Calculated properties

Within r²SCAN+rVV10, Ag₅Pd₃ in R3̄m is found to have a volume per atom of 16.0 A^3/atom.

Within DFT-r2SCAN, Li2ZnNb4O12 in P1 is found to have a volume per atom of 11.3 A^3/atom.

Zr5Sb3As in P63/mcm was studied in r²SCAN+rVV10, where its volume per atom equals 21.1 A^3/atom.

Within DFT-r2SCAN, ordered Cd₀.₇₅Zn₀.₂₅O in Pmn2₁ is found to have a volume per atom of 15.0 A^3/atom.